DFT results

Formula	Space group	Case	Method	Result
ScInS2	P63/mmc	-3% biaxial strain in the (0001) plane	DFT-r2SCAN	total energy per atom referenced to zero strain 15.02 meV atom⁻¹; mean in-plane stress σ_∥ (positive = tensile) -3.736 GPa
zinc-blende BeSe	F-43m	+0.5% biaxial strain in the (001) plane	PET-OMat-S (machine-learned potential)	total energy per atom referenced to zero strain 0.326 meV atom⁻¹; mean in-plane stress σ_∥ (positive = tensile) 0.636 GPa
F3FrK2	P-3m1	under uniaxial strain of -1.2% in the [0001] direction	SG4	total energy per atom referenced to zero strain 0.409 meV atom⁻¹; σ_uniaxial (tensile > 0) -0.349 GPa
Cd2Se3Zn	P3m1	under uniaxial strain of -3% in the [0001] direction	DFT-r2SCAN	total energy per atom referenced to zero strain 5.414 meV atom⁻¹; σ_uniaxial (tensile > 0) -2.110 GPa
AgPbBr3	Pm	-1.2% biaxial strain in the (001) plane	DFT-r2SCAN	total energy per atom referenced to zero strain 0.861 meV atom⁻¹; mean in-plane stress σ_∥ (positive = tensile) -0.339 GPa
bismuth oxysulfide	P-3m1	+1% (0001) biaxial strain	AM05	total energy per atom referenced to zero strain 1.558 meV atom⁻¹; mean in-plane stress σ_∥ (positive = tensile) 1.442 GPa
AlPt4Ti	Cmmm	+1% (001) biaxial strain	PET-MAD-S 1.6 (machine-learned potential)	total energy per atom referenced to zero strain 1.930 meV atom⁻¹; mean in-plane stress σ_∥ (positive = tensile) 2.023 GPa
β-PbO2	P42/mnm	+1.5% uniaxial strain along [100], other dimensions held	r2SCAN+rVV10	total energy per atom referenced to zero strain 1.392 meV atom⁻¹; σ_uniaxial (tensile > 0) 2.478 GPa